Simulation summary

CH3CH2I(ads) → CH2CH2I(ads) + H(ads) on Ir(111) at an I precoverage of 4.8 nm⁻², 1.03 nm² surface supercell; RPBE//rev-vdW-DF2 (remark: the layer rearranges into a higher form than its reference, and a lower one may exist); reverse barrier referenced to the products adsorbed separately: 0.84 eV; apparent activation barrier, referenced to the gas-phase reactant: 1.94 eV; change in apparent activation energy relative to the clean surface, both measured from the gas phase: 1.80 eV
non-crystalline In-Ga oxide of metal composition In:Ga = 1:1, O atom (bonded to 2 In and 1 Ga; 1.76 Å from the defect) at an O vacancy holding two H (charge +2; as one H on metal and a hydroxyl; the missing O was bonded to 3 In and 1 Ga; nearest metals In at 2.0 Å, In at 2.2 Å, Ga at 2.4 Å, In at 2.8 Å and In at 3.8 Å); DFT (r2SCAN) (remark: not checked against measurements; a learned potential made the glass; without the cell's charged background, about 0.2 eV higher per unit of positive charge; with the core hole its sign may differ); initial-state ΔBE(O 1s) vs. the O mean in the defect-free film: 0.72 eV; O 1s binding energy shift in the initial-state approximation, relative to the same atom without the defect: 0.86 eV
reaction SiH2I2* → SiH2I* + I* on Si-terminated TaSi2(10-12) precovered with 7.9 CH3O per nm², 1.53 nm² surface supercell; harmonic transition-state theory on r2SCAN+rVV10//rev-vdW-DF2 (remark: the same calculation in rev-vdW-DF2 missed its lab check on clean surfaces' barriers; the layer has a lower arrangement that the search missed; the surface itself rearranges; counts from the reactant's rearranged layer; the top may be too high, as its layer is in a higher form than the reactant's; the search may have missed a lower arrangement of the layer; may include a further rebuilding of the surface; the barrier may be far too high, as the top wasn't joined to the reactant; no saddle, as the path falls straight to the products; further bonds break past the saddle); log₁₀ of the reaction probability per gas-surface collision at 300 °C, without blocking by the layer: -12.7
IGZO, oxygen recoil atom, layered Ga/Zn-ordered phase, axes b < a < c, first shell 2 Ga and 2 Zn, N = 182, 0 K, initial velocity along [1 -0.3 -0.75], 42° from the nearest neighbour bond, O atom 2.6 Å along the track at 0.3 Å impact parameter, one trajectory, recoil energy 24.8 eV; DFT (r2SCAN) (remark: not checked against measurements; may be off, as a trajectory didn't conserve energy well; may depend on the k-points and the cell's size); maximum potential energy along the trajectory relative to the perfect crystal: 16.39 eV
the aqueous cleavage of the Si-N bond of Si(NHSiH3)F2-NHSiH3 (a cluster model of silicon nitride) by water (helped by NH3), 3 further explicit waters, etchant at 1 mol/L, associative path; LC-ωPBE-D3(BJ)/SMD//B3LYP-D4 (remark: this method missed its lab check); ΔG of the product complex vs. separated reactants (25 °C): -40.8 kJ/mol
O diffusion along the coherent interface of W(001) with TiN(001), matched at 1:1 surface cells, rotated by 0°, TiN strained by 5.9% and 5.9%; RPBE (remark: the same calculation in r2SCAN missed its lab check; an idealized interface); energy penalty for substitutional occupancy by O relative to its most stable state there: 1.15 eV; relative energy of interstitial O, referenced to the most stable O state there: 0.00 eV
reaction Ru(dmbd)(CO)2* → Ru(CO)2* + dmbd* on Al/Ru-terminated RuAl(110), dmbd: 2,3-dimethylbutadiene; optB88-vdW//rev-vdW-DF2 (remark: the same calculation in rev-vdW-DF2 missed its lab check; the saddle is mainly another motion than the bond's breaking); activation energy from the adsorbed reactant: 1.06 eV
α-cristobalite SiO2(101) slab with 4.9 single Si–OH groups per square nanometer of surface, reaction O-AlH2(NEtMe2)* + H2O → O-AlH(OH)(NEtMe2)* + H2 (co-reactant's ligand exchange; following O-H* + AlH3(NEtMe2) → O-AlH2(NEtMe2)* + H2; the grafted Al is bonded to one O of the surface), 1.63 nm² surface cell; r2SCAN+rVV10 (remark: this method missed its lab check on barriers); E_a (from the adsorbed state): 0.47 eV; saddle-point energy relative to the reactant asymptote: -0.30 eV; reverse activation energy relative to the adsorbed products: 1.41 eV
CH2CH2I adsorbed on Ru(0001) with a precoverage of 4.9 C2H5 nm⁻², 1.02 nm² surface supercell; RPBE//rev-vdW-DF2 (remark: the same calculation in rev-vdW-DF2 missed its lab check on clean surfaces; an adsorbed state may be short-lived; the layer has a lower arrangement that the search missed; the search may have missed a lower arrangement of the layer); formation energy taking CH4(g), HI(g) and H2(g) as reference states: 3.36 eV
thermal ALD of CuAl on Al/Cu-terminated η2-CuAl(001) (axes b < c < a) from [Cu(Me-amd)]2, then Al(CH3)3, then H2, doses: 10 Pa for 2 s then 100 Pa for 10 s then 100 Pa for 10 s, with 5 s purges, Me-amd: N,N'-dimethylacetamidinate; a mean-field microkinetic model on r2SCAN+rVV10//rev-vdW-DF2 (worse than guessing on published processes) (remark: this model missed its lab check; growth from the precursor alone may be false; the precursor already loosens a ligand as it lands; the model has no sink for the precursor's carbon, so any that stays limits growth; saturation is unsure, as dense layers rebuild the surface; self-limited growth, off the film's composition, with solid C favoured); net Al deposition per ALD cycle at 200 °C: 0.51 atoms/nm²; net Cu deposition per ALD cycle at 200 °C: 4.6 atoms/nm²
Pca2₁ HfO2 with 6.25% Y on cation sites, compensated by vacancies on 1.56% of O sites, (001) epitaxial film, biaxial strain of +1%, alloy modelled by one Hf30Y2O63 SQS, spatially uniform switching by oxygen transit through the metal planes, via Pbcm; r2SCAN+rVV10 (remark: not checked against measurements); ferroelectric switching energy barrier: 167.1 meV per formula unit; energy offset of the reversed-polarization state from the starting state, without dopant migration: 3.5 meV per formula unit; spontaneous polarization P_s (half the switched charge along c): 68.3 μC/cm2
unmodified rhenium (0001), ordered monolayer of the carboxylic acid C13H26O2 (R-COOH → RCOO* + ½ H2, R = dodecyl), molecular coverage 5.08 nm⁻², 1 per periodic cell; BEEF-vdW on rev-vdW-DF2 geometries (remark: this kind of calculation missed its lab check; such changes were mostly too negative); work function change upon coating: -1.75 eV
reaction ZrCp2Cl2* + AlCl3* → ZrCp2Cl* + AlCl4* on Al-terminated D023-ZrAl3(110); optB88-vdW//rev-vdW-DF2 (remark: this method puts whole depositions too far uphill); surface reaction energy ΔE, each adsorbate in its own cell: -0.07 eV
cubic Y2O3 (space group Ia-3), N on O's site next to Si on Y's site, charge +3, C1 symmetry, local vibrational mode: the 2nd highest of 5; HSE06 at r2SCAN's lattice (remark: its lab check passed, but had no case like this); mode frequency (harmonic): 914 cm-1
the aqueous cleavage of the Sc-O bond of Sc(OH)2(H2O)-OSi(OH)3 (a cluster model of a silicate of Sc) by acid hydrolysis with H3O⁺, 3 further explicit waters, etchant at 1 mol/L, hydrolysis; ωB97M-V/C-PCM//B3LYP-D4 (remark: this method missed its lab check; the metal has fewer neighbors than in many solids, so may react far more easily than its film; the metal may hold too few waters; ωB97M-V's barriers on metals are below measured ones; forms with a further bridge, which can be much lower, were left out); Δ‡G at 25 °C (greatest increase from the reactants or any preceding local minimum): 64.5 kJ/mol; log10 of the Eyring rate constant per bond (s⁻¹) at 25 °C and 1 M etchant: 1.5
ferroelectric orthorhombic hafnium oxide, N-for-O substitution (N(O)), 3-coordinate O site, mean O–Hf bond length 2.10 Å, spin-only moments 1 μB (charge +2) and 0 μB (charge +1), charge +2 in a higher-lying local minimum; hybrid DFT (HSE06); total mass-weighted distortion ΔQ (+2/+1): 3.21 amu^½ Å; largest atom displacement on changing charge state, +2/+1: 0.24 Å
Pt(111) (clean surface), C atom (in C2H4; bonded to 2 H and C, and to Pt of the surface; one of 2 alike) of the adsorbed product of the step Et* → CH2=CH2* + H* (earlier: Et is adsorbed alone), surface concentration Γ = 0.94 nm⁻²; PBEsol ΔSCF on r2SCAN+rVV10 geometries (remark: not checked against measurements; the program warned about the relaxation's electronic state; the product may have lower forms); work-function-corrected C 1s BE shift (adsorbate-free surface Φ added) relative to C bonded to 3 H and C in gas-phase C2H6: -1.52 eV
rhombohedral lanthanum aluminate, Ti-for-Al substitution (Ti(Al)), total spin moment of 0 μB in the +1 charge state and 1 μB in the 0 charge state; HSE06 + one-dimensional multiphonon theory (remark: from an extrapolated curve; other routes probably dominate; depends on where the coupling is taken; such values missed their lab check badly, and real capture can be far faster); electron capture cross-section σ_n at 300 K via direct multiphonon emission, defect charge q = +1 before capture: 1.3e-16 cm²; electron capture cross-section σ_n at 150 K via direct multiphonon emission, defect charge q = +1 before capture: 2.1e-16 cm²; electron capture cross-section σ_n at 450 K via direct multiphonon emission, defect charge q = +1 before capture: 1e-16 cm²; direct multiphonon rate coefficient for electron capture at T = 300 K into the defect with initial charge q = +1: 2e-09 cm³/s; local Arrhenius activation energy of the electron-capture cross-section σ_n at about 300 K, trap charge +1 before capture: -0.02 eV
α-phase Ga2O3 (space group R-3c) with 6.25% of the Ga atoms replaced by Hf (2.6×10²¹ cm⁻³), periodic dopants in charge state q = 0, undoped lattice parameters from r2SCAN, w/o SOC; LAK on r2SCAN geometries (remark: not checked against measurements); ε_F − ε_c: 1.662 eV
hydroxylated α-Al2O3(0001) (15.3 bridging OH/nm²), I atom (bonded to Al; accepting 2 H bonds from O; one of 3 alike) of intact adsorbed AlI3, surface concentration Γ = 0.73 nm⁻²; r2SCAN+rVV10; bond length d(I-Al): 2.79 Å; shortest H-bond length H···A (accepted from O): 2.47 Å; height above the topmost non-hydrogen atom of the adsorbate-free surface: 2.9 Å
amorphous In-Zn oxide (In:Zn = 1:1), O atom (bonded to 3 In and 1 Zn; 3.85 Å from the defect) at an O vacancy (charge +2; the missing O was bonded to 2 In and 2 Zn; nearest metals Zn at 2.1 Å, In at 2.3 Å, Zn at 2.5 Å, In at 3.0 Å and In at 3.6 Å); DFT (r2SCAN) (remark: not checked against measurements; a learned potential made the glass; includes a lasting rearrangement of the glass; without the cell's charged background, about 0.2 eV higher per unit of positive charge; with the core hole its sign may differ); initial-state ΔBE(O 1s) vs. the O mean in the defect-free film: 0.39 eV; O 1s binding energy shift in the initial-state approximation, relative to the same atom without the defect: 0.24 eV
a-InGaZnO (In:Ga:Zn = 2:3:1), Ga atom (neighbours O at 1.78, 1.81 and 1.90 Å; H at 1.67 Å; nearest metal Ga at 3.09 Å; 1.67 Å from the defect) at an O vacancy holding one H (charge +1; as H on metal; the missing O was bonded to 2 In and 1 Ga; nearest metals Ga at 1.9 Å, In at 1.9 Å, In at 2.5 Å, Ga at 2.9 Å and Zn at 3.0 Å); LAK on r2SCAN geometries (remark: such values missed their lab check; a learned potential made the glass; the sign means little, as η is near 1); quadrupole interaction constant C_Q of the ⁷¹Ga nucleus: -25.2 MHz; EFG asymmetry parameter η: 0.92
near-interface Si dangling bond with three N back-bonds at Si3N4 on both polar faces of Al0.25Ga0.75N, 1.0 Å into the amorphous Si3N4 from interface 2, the N face, (000-1), of Al0.25Ga0.75N against Si3N4, total charge 0, reaction: Si-H + HCl → Si-Cl + H2; HISS (remark: one path at one site in one model; not checked against measurements); energy barrier from the initial state to the transition state: 0.76 eV; reverse barrier: 0.86 eV; reaction energy, ΔE: -0.10 eV
gaseous ZrCl4(thf), name: tetrachloro(tetrahydrofuran)zirconium; G0W0@ωB97X-D3(BJ)//ωB97X-D3(BJ) (remark: not checked against measurements); IE of occupied level 25, numbered from the top with degenerate levels merged: 33.1 eV; IE of occupied level 26, numbered from the top with degenerate levels merged: 38.4 eV